Simulation summary

C40 niobium disilicide by r²SCAN+rVV10 => electronic density of states near the Fermi level (within about 0.2 eV) 0.365 states/eV per atom
trigonal Zn$_{2}$PBr [#156] by PET-OMAD-S (machine-learned potential) => average volume per atom 23.3 Å^3/atom
triclinic Ti$_{6}$CN$_{5}$ [#2], P$_{\mathrm{N}}$ defect (site 1 of 3), 1 in every 10 substituted by DFT (LDA) => electronic density of states near the Fermi level (within about 0.4 eV) 0.409 states/eV per atom
Ta$_{3}$NbC$_{2}$S$_{4}$, freestanding sheet by DFT-r2SCAN => average nearest-neighbor distance ⟨d$_{NN}$⟩ 2.331 Å, thickness t measured between outermost atomic centres 5.583 Å, unit-cell edge length a 3.287 Å, b-axis lattice constant 5.698 Å, avg. distance from Nb to its 6 NNs 2.374 Å, avg. distance from Ta to its 6 NNs 2.358 Å
monoclinic Ge$_{3}$Si$_{3}$N$_{8}$ [#9] by DFT-PBE => bulk modulus B$_{0}$ 191 GPa
Hf2Ti3N5 [R-3m], C substituting for N (next to 6 Hf), 20% C by r²SCAN+rVV10 => electronic density of states near the Fermi level (within about 0.4 eV) 0.361 states/eV per atom
rhombohedral Sc$_{2}$Al$_{3}$Ga [#166] by DFT-PBEsol => D$_{calc}$ 3.814 g/cc, average nearest-neighbor distance ⟨d$_{NN}$⟩ 2.794 Å, unit-cell edge length a 5.296 Å, length of lattice vector c 12.94 Å, avg. distance from Al to its 6 NNs 2.646 Å, avg. distance from Ga to its 6 NNs 2.643 Å
AlCu [R-3m], (11-20) surface, 9.7 Å film by DFT-PBE => work function Φ 4.29 eV
tetragonal zirconia (ZrO$_{2}$) [#137] by r²SCAN+D3(BJ) => calculated E$_{g}$ 4.61 eV; vs expt.: band gap 5.8 eV (tetragonal)
Pb2SnSSe2 [P3m1], (11-20) surface, 6.5 Å film by PET-MAD-S 1.6 (machine-learned potential) => surface energy σ 0.47 J/m^2
TiGeSi [P21/c], (010) surface, 9.8 Å film by DFT-PBEsol => work function Φ 4.05 eV
hexagonal CoAg(10-10) surface [#194], d$_{slab}$ = 9.2 Å by DFT-PBEsol => work function Φ 4.78 eV